Simulation summary

r2SCAN+rVV10 predicts that InGeTe (#166) has a density of 5.61 g/cm³, an energy above competing phases of 38 meV/atom, a cohesive energy of 3.32 eV/atom and a states at Fermi level of 0.01 per eV per atom.
Experimentally, Mn3P (I-4) has a density of 6.7 g/cm³. DFT-r2SCAN gives Mn$_3$P (#139) a density of 6.85 g/cm³, an energy above competing phases of 164 meV/atom, a cohesive energy of 3.52 eV/atom and a states at Fermi level of 0.50 per eV per atom.
In the lab, BiNbO4 (phase not stated) shows a density of 7.297 g/cm³ (from XRD lattice parameters). DFT-r2SCAN predicts that BiNbO4 (C2/c) has a density of 7.69 g/cm³, an energy above competing phases of 18 meV/atom and a cohesive energy of 5.63 eV/atom.
DFT-r2SCAN gives Zr3MoN6 (Cmcm) a density of 5.57 g/cm³, an energy above competing phases of 371 meV/atom, a cohesive energy of 6.17 eV/atom and a states at Fermi level of 0.11 per eV per atom.